Calculated properties

## Ag8Cu (space group P-31m)
DFT (LDA) results
near-Fermi-level density of states (DOS, window half-width ≈ 0.2 eV): 0.244 states/eV per atom

## WCr3 (space group Fm-3m)
WC+SOC results
near-Fermi-level density of states (DOS, window half-width ≈ 0.2 eV): 0.668 states/eV per atom

## (110) MgRuGa surface (space group I4mm, no. 107), 6.7-Å-thick slab
HSEsol+SOC results
near-Fermi-level density of states (DOS, window half-width ≈ 0.2 eV): 0.388 states/eV per atom

## Ti3Ni, (001) slab, thickness ≈ 8 Å
hybrid DFT (HSE06) results
near-Fermi-level density of states (DOS, window half-width ≈ 0.2 eV): 0.912 states/eV per atom

## BaYBi (space group I4/mmm, no. 139)
DFT (r2SCAN) results
near-Fermi-level density of states (DOS, window half-width ≈ 0.2 eV): 1.304 states/eV per atom

## (001) vanadium surface (space group Pm-3n, no. 223), 4.1-Å-thick slab
hybrid DFT (HSE06) results
near-Fermi-level density of states (DOS, window half-width ≈ 0.2 eV): 0.882 states/eV per atom

## (101) Ti5RhSb2 surface (space group I4/mcm, no. 140), 9.2-Å-thick slab
DFT (PBEsol) results
near-Fermi-level density of states (DOS, window half-width ≈ 0.2 eV): 1.337 states/eV per atom

## (11-20) V4AuCuC2 surface (space group P-6m2, no. 187), 7.2-Å-thick slab
DFT (PBEsol) results
near-Fermi-level density of states (DOS, window half-width ≈ 0.2 eV): 0.981 states/eV per atom

## PdNiGe (space group P-62m), (10-10) surface, 21.5 Å film
DFT (r2SCAN) results
near-Fermi-level density of states (DOS, window half-width ≈ 0.2 eV): 0.317 states/eV per atom

## (110) Nb3In surface (space group P4/mmm, no. 123), 9.6-Å-thick slab
r²SCAN+SOC results
remark: doubtful
near-Fermi-level density of states (DOS, window half-width ≈ 0.2 eV): 0.917 states/eV per atom

## (10-11) Ti3In2 surface (space group R-3m, no. 166), 7.8-Å-thick slab
DFT (r2SCAN) results
near-Fermi-level density of states (DOS, window half-width ≈ 0.2 eV): 0.650 states/eV per atom
spin polarization P close to the Fermi level: 9.75 %
largest atomic spin magnetic moment: 1.038 μ_B

## (001) Cr2Rh3Pt4 surface (space group C2/m, no. 12), 7.6-Å-thick slab
r²SCAN+rVV10 results
remark: not the ground state; doubtful
near-Fermi-level density of states (DOS, window half-width ≈ 0.2 eV): 1.165 states/eV per atom
spin polarization P close to the Fermi level: 44.85 %
largest atomic spin magnetic moment: 3.214 μ_B

## (10-10) AuNiBi2 surface (space group P-3m1, no. 164), 7.5-Å-thick slab
r²SCAN+rVV10 results
near-Fermi-level density of states (DOS, window half-width ≈ 0.2 eV): 0.564 states/eV per atom

## TiNbO4 (space group Pmma), (100) surface, 3.9 Å film
N12 results
near-Fermi-level density of states (DOS, window half-width ≈ 0.2 eV): 0.456 states/eV per atom
spin polarization P close to the Fermi level: 10.66 %
largest atomic spin magnetic moment: 0.478 μ_B

## MgSc3Zn, (010) slab, ~10 Å thick ({001} of the parent tetragonal lattice), outermost Sc replaced by Li
hybrid DFT (HSE06) results
near-Fermi-level density of states (DOS, window half-width ≈ 0.2 eV): 0.531 states/eV per atom

## (100) Hf5C4N surface (space group C2/m, no. 12), 18.7-Å-thick slab
BEEF-vdW results
near-Fermi-level density of states (DOS, window half-width ≈ 0.2 eV): 0.297 states/eV per atom